| Compound | Case | Method | Remark | Result |
|---|---|---|---|---|
| otherwise H-saturated Si(001)(2×1) containing SB steps without rebonding | reaction NH3(g) → NH2* + H* (dissociative adsorption) at two neighbouring atoms of a step's edge (bare Si and bare Si), in-plane supercell area 4.73 nm² | r2SCAN+rVV10 | - | change in activation energy on including ZPE, with the adsorbed state as the initial state -0.18 eV; zero-point energy correction to the transition-state energy relative to the separated reactants -0.05 eV; ΔZPE_ads before reaction 0.13 eV; difference in zero-point energy between the product and the separated reactants (product minus reactants) -0.02 eV |
| H-covered GaN(000-1) | reaction In(CH3)3(g) + H* → In(CH3)2* + CH4(g) (exchange with a surface group; the molecule's C atom bonds to the surface group's H atom, and the rest of the molecule stays on the surface) at a surface N atom, H on three top atoms in four, 1.05 nm² cell | r2SCAN+rVV10 | - | change in activation energy on including ZPE, with the adsorbed state as the initial state -0.15 eV; zero-point energy correction to the transition-state energy relative to the separated reactants -0.09 eV; ΔZPE_ads before reaction 0.06 eV; change in zero-point energy from the separated reactants to the separated products 0.00 eV |
| otherwise H-covered 4H-SiC(11-20) | reaction Br* + H* → HBr(g) (recombinative desorption) at two bonded surface atoms (Si-Br and C-H), in-plane supercell area 1.07 nm² | r2SCAN+rVV10 | the saddle may be that of another motion | change in activation barrier due to zero-point energy -0.15 eV |
| α-cristobalite SiO2(101) with 4.9 single silanols per nm² | reaction O-H* + AlMe2(OiPr) → O-AlMe(OiPr)* + CH4 (first ligand exchange), 1.63 nm² cell | r2SCAN+rVV10 | - | change in activation energy on including ZPE, with the adsorbed state as the initial state -0.11 eV; zero-point energy correction to the transition-state energy relative to the separated reactants -0.07 eV; ΔZPE_ads before reaction 0.04 eV; change in zero-point energy from the separated reactants to the separated products 0.03 eV |
| Si(001)-(2×1)-H surface | reaction GeH4(g) + H* → GeH3* + H2(g) (exchange with a surface group; the molecule's Ge atom gives one of its own H atoms to the leaving group, and takes the surface's) at a surface Ge atom next to Ge, in-plane supercell area 2.36 nm² | r2SCAN+rVV10 | - | change in activation energy on including ZPE, with the adsorbed state as the initial state -0.12 eV; zero-point energy correction to the transition-state energy relative to the separated reactants -0.09 eV; ΔZPE_ads before reaction 0.03 eV; change in zero-point energy from the separated reactants to the separated products -0.10 eV |
| otherwise clean Al0.5Ga0.5N(10-10) | reaction NH3(g) + CH3* → NH2* + CH4(g) (exchange with a surface group; the molecule's H atom bonds to the surface group's C atom, and the rest of the molecule stays on the surface) at a surface Ga atom, a neighbouring N bears H, 1.27 nm² cell | r2SCAN+rVV10 | one random arrangement of the alloy; the saddle covers only a later part of the step | change in activation energy on including ZPE, with the adsorbed state as the initial state -0.14 eV; zero-point energy correction to the transition-state energy relative to the separated reactants -0.03 eV |
| Mo (110) surface, no adsorbates | etch step CH3Cl(g) → CH3 (on 3 Mo) + Cl (on 3 Mo) (CH3Cl breaking its C-Cl bond), 1.12 nm² slab cell | r2SCAN+rVV10 | its electronic state is in doubt | ZPE(TS) − ZPE(adsorbed state) -0.08 eV; zero-point energy correction to the transition-state energy, relative to the separated reactants -0.07 eV |
| W(110) with a terrace F density of 8.0 per nm² | etch step *WF3 + *F → WF4(g) (the W is an adatom, and takes F from the terrace), 1.13 nm² slab cell | r2SCAN+rVV10 | - | change in zero-point energy from initial state to transition state -0.02 eV |